Calculated properties

r2SCAN+rVV10 predicts that the reaction C2F3O* → CF3* + CO* at a full inhibitor layer of CF3COOH (bound by CF3COOH → C2OF3* + O* + ½ H2; 3.9 per nm²) on bare Mo(110) surface (cell footprint 1.54 nm²) has a Bader charge of the reacting Mo atom at the transition state of 0.71 e. r2SCAN+rVV10 predicts that the reaction O-H* + MoO2Cl2 → O-MoO2Cl* + HCl at a full inhibitor layer of (3-aminopropyl)triethoxysilane (bound by APTES + H* → SiC7H18NO2* + C2H6O; 1.4 per nm²) on amorphous SiO2 with 4.1×10¹⁴ OH/cm² (cell footprint 1.45 nm²) (remark: an unconfirmed saddle; one patch of a glass that a learned potential made; the slab has a lower form) has a Bader charge of the reacting Mo atom at the transition state of 2.62 e and a Bader charge of the reacting Cl atom at the transition state of -0.65 e.